Q: What does r²SCAN0 give for ordered Mg0.5Cd0.5Te0.25S0.75 in #8?
A: The mixing energy relative to MgCdS2 and MgCdTe2 in the Cm structure is 34.90 meV atom⁻¹.

Q: What does PBEsol give for Lu2BiPO6 in R3m?
A: The Hill-averaged shear modulus G_H is 21.52 GPa, the VRH-averaged elastic modulus E is 59.13 GPa, the Poisson's ratio from the Hill-averaged bulk and shear moduli is 0.373, the polycrystalline longitudinal elastic wave velocity v_l is 3.915 km s⁻¹, the polycrystalline transverse sound velocity is 1.760 km s⁻¹ and the θ_D from the mean sound velocity is 232.7 K.